HISS+SOC run on V3Pb (Cmcm) finished: density of states within about 0.2 eV of the Fermi energy = 0.473 states/eV per atom
DFT-PBEsol run on intermetallic Y6HgIn5 (Cmmm) finished: E_f = -0.6 eV per atom